[HSE06 hybrid DFT] monoclinic Sr3PN (#8): average distance d_avg from N to the 4 nearest atoms = 2.635 Å, average distance d_avg from P to the 4 nearest atoms = 2.950 Å
[r2SCAN meta-GGA] monoclinic Al3Sc3N2O6 (#12): average distance d_avg from N to the 4 nearest atoms = 1.998 Å